Crystal & System & Functional & Remark & Result \\
\hline
gaseous Hf(iPr)(NMe2)3⁻ & doublet, anion of: tris(dimethylamido)(isopropyl)hafnium & ωB97X-D3(BJ) & the ion is at best metastable & distance from central Hf to ligand C 2.302 Å; distance from central Hf to ligand N 2.112 Å; smallest C–Hf–N bond angle 95 deg; largest angle subtended at Hf by C and N 121 deg; smallest ∠(N–Hf–N) 97 deg; θ_max(N–Hf–N) 145 deg \\
transition state of the gas-phase reaction Hf(CH3)2Cp2 + HOSiH2OSiH2OH → Hf(OSiH2OSiH2OH)(CH3)Cp2 + CH4 & singlet path; path: direct proton transfer from the second OH; second reactant: a molecular model of a pair of neighbouring silanols; surface modeled: silica & ωB97X-D3(BJ) & - & breaking Hf–C bond length 2.49 Å; MBO of the breaking Hf–C bond 0.63; H-O distance (shorter breaking bond) 0.96 Å; H-O Mayer bond order (shorter breaking bond) 0.90; H-O distance (longer breaking bond) 1.09 Å; H-O Mayer bond order (longer breaking bond) 0.53 \\